Computed values

| Crystal | System | Theory | Remark | Fermi level position above the Si0.75Ge0.25 VBM where the stable charge state changes between 0 and -1 [eV] |
|---|---|---|---|---|
| O-vacancy–H complex near the SiO2/Si0.75Ge0.25(001) interface (Si0.75Ge0.25 strained to Si) | a-SiO2 side of interface 1, d = 0.4 Å | HISS | one site in one model; one charge is only metastable; its rebonding leaves an atom further out short of a bond; its depth differs with its charge; the same calculation in HSE06 missed its lab check | 1.28 |